8-formula-unit SrTiO3 perovskite supercell with 1 Na substituted for Sr and 1 Nb for Ti, monoclinic Cm, one special quasirandom structure, stress-free, pseudocubic axes a ≤ b ≤ c by GGA-PBEsol (remark: not checked against measurements; omits the quantum motion that keeps real SrTiO3 non-polar; includes local shifts around the defects) → mean Ti polar displacement ⟨u_a⟩ 0.071 Å, average polar displacement of Ti along b 0.063 Å, mean Ti polar displacement ⟨u_c⟩ 0.063 Å
yttrium- and phosphorus-doped TiO2 anatase (1 Y and 1 P in place of titanium in 16 formula units), stress-free Pm cell, most stable ordering found, in the frame of the ideal anatase cell with a ≤ b by DFT-LDA (remark: not checked against measurements; includes local shifts around the defects) → mean Ti polar displacement ⟨u_a⟩ 0.000 Å, average polar displacement of Ti along b 0.003 Å, mean Ti polar displacement ⟨u_c⟩ 0.004 Å
perovskite-phase BaTiO3 with 2 erbium substituted for titanium and 1 oxygen vacancy for every 8 formula units, most favorable arrangement found, cell and ions relaxed, space group P1, referred to pseudo-cubic axes a ≤ b ≤ c by GGA-PBEsol (remark: not checked against measurements; includes local shifts around the defects) → mean Ti polar displacement ⟨u_a⟩ 0.118 Å, average polar displacement of Ti along b 0.118 Å, mean Ti polar displacement ⟨u_c⟩ 0.056 Å, ionic polarisation (point-charge model, formal valences) 17.8 μC cm⁻²
8-formula-unit BaTiO3 perovskite supercell with 1 Sc substituted for Ti and 1 F for O, most favorable arrangement found, cell and ions relaxed, space group Cm (No. 8), referred to pseudo-cubic axes a ≤ b ≤ c by GGA-PBEsol (remark: not checked against measurements; includes local shifts around the defects) → mean Ti polar displacement ⟨u_a⟩ 0.081 Å, average polar displacement of Ti along b 0.081 Å, mean Ti polar displacement ⟨u_c⟩ 0.148 Å
anatase TiO2 supercell of 16 formula units with 2 Ti replaced by Nd and 1 O vacancy, lowest-energy config. found, stress σ = 0, s.g. P1, ideal anatase axes a ≤ b by GGA-PBEsol (remark: not checked against measurements; the anatase cell is partly reconstructed; an anion lies between two sites, so this means little; functionals give different space groups; includes local shifts around the defects) → mean Ti polar displacement ⟨u_a⟩ 0.006 Å, average polar displacement of Ti along b 0.017 Å, mean Ti polar displacement ⟨u_c⟩ 0.034 Å
tantalum- and lithium-doped TiO2 anatase (3 Ta and 1 Li in place of titanium in 16 formula units), stress-free Pmm2 phase, lowest-energy configuration sampled, parent anatase axes ordered a ≤ b by r2SCAN+rVV10 (remark: not checked against measurements; includes local shifts around the defects) → mean Ti polar displacement ⟨u_a⟩ 0.000 Å, average polar displacement of Ti along b 0.000 Å, mean Ti polar displacement ⟨u_c⟩ 0.038 Å, ionic polarisation (point-charge model, formal valences) 2.4 μC cm⁻²
8-formula-unit CaTiO3 perovskite supercell with 1 Nd substituted for Ca and 1 Al for Ti, one special quasirandom structure, stress-free, space group P1, pseudo-cubic axes ordered a ≤ b ≤ c by r2SCAN+rVV10 (remark: not checked against measurements; the perovskite cell's tilts and polarity may come from its cation order; includes local shifts around the defects) → mean Ti polar displacement ⟨u_a⟩ 0.002 Å, average polar displacement of Ti along b 0.001 Å, mean Ti polar displacement ⟨u_c⟩ 0.024 Å
rutile-type TiO2 with 1 Dy on the Ti sublattice and 1 F on the O sublattice per 16-formula-unit cell, lowest-energy configuration found, relaxed to zero stress, space group Cm, parent rutile axes with a ≤ b by GGA-PBEsol (remark: not checked against measurements; the rutile cell can't hold a distortion that may lower it; undoped rutile TiO2 comes out much too soft; includes local shifts around the defects) → mean Ti polar displacement ⟨u_a⟩ 0.034 Å, average polar displacement of Ti along b 0.033 Å, mean Ti polar displacement ⟨u_c⟩ 0.000 Å
anatase TiO2 with 1 Ga for Ti and 1 Sb for Ti in 16 formula units, lowest arrangement found, stress-free, space group Pm, the ideal anatase cell's axes a ≤ b by GGA-PBEsol (remark: not checked against measurements; includes local shifts around the defects) → mean Ti polar displacement ⟨u_a⟩ 0.000 Å, average polar displacement of Ti along b 0.005 Å, mean Ti polar displacement ⟨u_c⟩ 0.008 Å, ionic polarisation (point-charge model, formal valences) 0.9 μC cm⁻²
Ruddlesden-Popper Sr4Ti3O10 with 1 K for Sr and 1 Ta for Ti in 2 formula units, lowest arrangement found, stress-free, space group C2, the ideal Ruddlesden-Popper cell's axes a ≤ b by r2SCAN+rVV10 (remark: not checked against measurements; includes local shifts around the defects) → mean Ti polar displacement ⟨u_a⟩ 0.000 Å, average polar displacement of Ti along b 0.000 Å, mean Ti polar displacement ⟨u_c⟩ 0.070 Å, ionic polarisation (point-charge model, formal valences) 7.7 μC cm⁻²
rutile TiO2 with 1 Er_Ti and 1 H_i per 16-f.u. cell, lowest-energy configuration found, relaxed to zero stress, space group P1, parent rutile axes with a ≤ b by DFT-LDA (remark: not checked against measurements; the rutile cell can't hold a distortion that may lower it; undoped rutile TiO2 comes out much too soft; includes local shifts around the defects) → mean Ti polar displacement ⟨u_a⟩ 0.015 Å, average polar displacement of Ti along b 0.013 Å, mean Ti polar displacement ⟨u_c⟩ 0.017 Å
rutile-type TiO2 with 1 Er on the Ti sublattice and 1 F on the O sublattice per 8-formula-unit cell, lowest-energy configuration found, relaxed to zero stress, space group Cm, parent rutile axes with a ≤ b by GGA-PBEsol (remark: not checked against measurements; functionals disagree on how polar it is; undoped rutile TiO2 comes out much too soft; includes local shifts around the defects) → mean Ti polar displacement ⟨u_a⟩ 0.051 Å, average polar displacement of Ti along b 0.051 Å, mean Ti polar displacement ⟨u_c⟩ 0.005 Å, ionic polarisation (point-charge model, formal valences) 13.1 μC cm⁻²